First-principles data

Formula & System & Functional & Remark & Result \\
\hline
metathesis reaction Ni(CH2CHCH2)2 + Al(CH3)3 → Ni(CH2CHCH2)(CH3) + Al(CH2CHCH2)(CH3)2 in the gas phase & - & r²SCAN-D4//ωB97X-D3(BJ) & not checked against measurements & heat of reaction ΔH at 298 K 147.7 kJ mol⁻¹ \\
reaction H2O* + O* → 2 OH* on Ru(0001) precovered with 9.8 CO per nm² & surface cell area 1.02 nm² & harmonic transition-state theory on RPBE//rev-vdW-DF2 & - & log₁₀(k1/s⁻¹), forward step, per site with θ = 1 for each adsorbed reactant, T = 200 °C 6.6; log₁₀(k1/s⁻¹), forward step, per site with θ = 1 for each adsorbed reactant, T = 300 °C 7.7; log₁₀(k1/s⁻¹), forward step, per site with θ = 1 for each adsorbed reactant, T = 400 °C 8.4; lg(k_rev/s⁻¹) at 300 °C, site-normalised, unit coverages 9.2 \\
near-interface regular In–O bond, a-HfO2 on a-InGaZn4O7 & 0.7 Å into the amorphous InGaZn4O7 from interface 2, total charge 0, reaction: among the atoms of In-O + HF, a step that breaks Ga-F, Zn-O, Zn-O, Zn-O, O-Hf, Hf-O, Hf-O and O-H and forms Zn-F, Zn-O, Zn-O, O-Hf, O-Hf, Hf-O, Hf-O and O-H & r²SCAN+rVV10 + transition-state theory with a kT/h prefactor & one path at one site in one model; a more direct path may be much lower; an end point may not be fully relaxed; may include a change elsewhere in the stack; more than one step, with one saddle converged; not checked against measurements & decadic logarithm of the forward rate constant in 1/s, corrected for zero-point energy, at 125 °C -0.4; decadic logarithm of the forward rate constant in 1/s, corrected for zero-point energy, at 400 °C 5.3; log10 of the ZPE-corrected reverse rate constant in s⁻¹ at 125 °C 1.9; log10 of the ZPE-corrected reverse rate constant in s⁻¹ at 400 °C 6.6 \\
NiAl(110) with 4.3 Cl per square nanometre adsorbed on its terrace & etch step *NiCl + *Cl → NiCl2(g) (the Ni is an adatom, and takes Cl from the terrace), 0.92 nm² surface cell & RPBE//r²SCAN+rVV10 & not checked against measurements; its electronic state is in doubt; the open-shell product is less sure & maximum energy climb along the path through desorption, from any state to a later one 1.72 eV \\